Simulation summary

Within DFT (PBE), ordered Ti0.5Zr0.5O2 in Pc, no. 7 is found to have a mean distance from Ti to its 7 nearest neighbours of 2.149 Å.